| Compound | Space group | Functional | Theoretical density [g/cm^3] | E_compound − E_competing phases [meV/atom] | Atomisation energy per atom [eV per atom] |
|---|---|---|---|---|---|
| orthorhombic Rb₃VSe₄ | Pnma | r2SCAN+rVV10 | 3.91 | -66 | 3.55 |